Compound & Case & Functional & Remark & ΔBE(N 1s) relative to N bound to 2 C and Sn in TDMASn vapor [eV] \\
\hline
hydroxylated α-cristobalite SiO2(101) (single silanols, 4.9 OH/nm²) & N atom (in C4H13N2Sn; bonded to 2 C and Sn; accepting an H bond from O; one of 2 alike) of the adsorbed product of the step O-Sn(NMe2)3* → O-SnH(NMe2)2* + MeN=CH2 (earlier: Sn(NMe2)4 binds at O-H and loses NMe2 as HNMe2), areal coverage of 0.61 per square nanometer & HSE06 ΔSCF on r²SCAN+rVV10 geometries & not checked against measurements; the product may have lower forms & 1.14 \\